DFT results

rev-vdW-DF2 gives the band of the Si-O stretch of OH bonded to Si (mixed with the motion of the slab's own bonds; bend of OH bonded to Si; the higher in wavenumber of 2 such; 3 modes per cell) at the reacting site after the step La-O-H* + HfCl4 → La-O-HfCl3* + HCl (earlier: LaCp3 binds at O-H and loses Cp as CpH, then H2O replaces the grafted group's Cp with OH, releasing CpH (twice)) on α-cristobalite SiO2(101) with 4.9 single silanols per nm² (1.6 nm² cell) (remark: not checked against measurements; the product may have lower forms) an infrared intensity per cell for polarization perpendicular to the surface of 71 km/mol.
rev-vdW-DF2 predicts that the band of the bend of OH bonded to two Al and Hf (the higher in wavenumber of 2 such; 2 modes per cell) at the reacting site before the step O-H* + O-Hf(OH)3* → (O)2Hf(OH)2* + H2O (earlier: HfCl4 binds at O-H and loses Cl as HCl, then H2O replaces the grafted group's Cl with OH, releasing HCl (three times)) on hydroxylated α-Al2O3(0001) surface with 15.3 bridging OH groups per nm² (lateral cell size 1.4 nm²) (remark: not checked against measurements) has an infrared intensity per cell for polarization perpendicular to the surface of 68 km/mol.
rev-vdW-DF2 predicts that the band of the C-Si stretch of SiH3 bonded to C (mixed with the symmetric Si-C stretch of C bonded to four Si; one mode per cell) at the reacting site after the step Si2H6(g) → SiH3* + SiH3* (at the two atoms of one dimer (bare Si and bare C)) on Si(001)-(2×1) surface terminated with hydrogen except at the reaction site (lateral cell size 2.4 nm²) (remark: not checked against measurements; the product may have lower forms) has an infrared intensity per cell for polarization perpendicular to the surface of 17 km/mol.
PBEsol predicts that the band of the symmetric N-H stretch of NH2 bonded to Hf and N (one mode per cell) at the reacting site after the step N-HfCl3* + N2H4 → N-HfCl2(NHNH2)* + HCl (earlier: HfCl4 binds at N-H and loses Cl as HCl) on (0001)-oriented β-Si3N4 with 6.0 NH2 and 6.0 NH surface species per nm² (lateral cell size 1.5 nm²) (remark: not checked against measurements; the product may have lower forms; rough, from few k-points) has an IR band intensity per simulation cell (sum over both field directions parallel to the surface) of 29 km/mol.
r2SCAN+rVV10 gives the band of the antisymmetric N-H stretch of weakly hydrogen-bonded NH2 bonded to Al (2 modes per cell) at the reacting site before the step N-H* + SiMe3(NMe2) → N-SiMe3* + HNMe2 on AlN(10-10), with one NH2 on each top Al and one H on each top N (0.9 nm² cell) (remark: not checked against measurements) an infrared intensity per cell for polarization perpendicular to the surface of 0.6 km/mol.
PBEsol predicts that the band of the bend of OH bonded to two Hf (the 3rd highest in wavenumber of 3 such; 3 modes per cell) at the reacting site before the step O-H* + MoO2Cl2 → O-MoO2Cl* + HCl on hydroxylated (001)-oriented monoclinic HfO2 surface with 7.6 × 10¹⁴ bridging OH/cm² (lateral cell size 1.1 nm²) (remark: not checked against measurements; less sure, as it couples to atoms that were held) has an infrared intensity per cell for polarization perpendicular to the surface of 89 km/mol.
r2SCAN+rVV10 predicts that the band of the bend of CH bonded to two C and Co (the 2nd highest in wavenumber of 6 such; one mode per cell) at the reacting site after the step CoCp(CO)2 → Co(C5H5)(CO)* + CO* on Ru(0001) (clean) (lateral cell size 1.0 nm²) (remark: not checked against measurements; the product may have lower forms) has an infrared intensity per cell for polarization perpendicular to the surface of 0.0 km/mol.
PBEsol predicts that the band of the antisymmetric Ir-N stretch of NH2 bonded to two Ir (2 modes per cell) at the reacting site after the step N2H4 → NH2* + NH2* (N2H4 dissociates at its N-N bond) on bare Ir(111) (1.0 nm² cell) (remark: not checked against measurements; the product may have lower forms) has an infrared intensity per cell for polarization perpendicular to the surface of 0.1 km/mol.
rev-vdW-DF2 predicts that the band of the Si-H stretch of SiH2 bonded to two O (2 modes per cell) at the reacting site after the step O-SiH2(NHtBu)* + H2O → O-SiH2(OH)* + tBuNH2 (earlier: SiH2(NHtBu)2 binds at O-H and loses NHtBu as tBuNH2) on amorphous InGaZnO4 surface model (OH coverage = 6.9 nm⁻²) (lateral cell size 1.2 nm²) (remark: not checked against measurements; one small patch, and a learned potential made the glass; the product may have lower forms) has an infrared intensity per cell for polarization perpendicular to the surface of 20 km/mol.
PBEsol predicts that the band of the bend of OH bonded to two Zr (the highest in wavenumber of 4 such; one mode per cell) at the reacting site after the step O-H* + MoO2Cl2 → O-MoO2Cl* + HCl on hydroxylated (001)-oriented monoclinic ZrO2 surface with 7.5 × 10¹⁴ bridging OH/cm² (lateral cell size 1.1 nm²) (remark: not checked against measurements; the product may have lower forms; rough, from few k-points) has an IR band intensity per simulation cell (sum over both field directions parallel to the surface) of 140 km/mol.